DFT results

the loss of one H atom from adsorbed H2O to the Ru(0001) surface, leaving OH* and H*, at an oxygen precoverage of 11.8 atoms per nm² (A = 1.02 nm²) was studied in rev-vdW-DF2 (remark: not checked against measurements; the layer rearranges into a higher form than its reference, and a lower one may exist), where its reaction energy E_rxn, non-interacting separate adsorbates equals 0.77 eV.

the reaction SiH2Cl2* → SiH2Cl* + Cl* on Mo(111) was studied in rev-vdW-DF2 (remark: not checked against measurements), where its reaction energy E_rxn, non-interacting separate adsorbates equals -2.18 eV.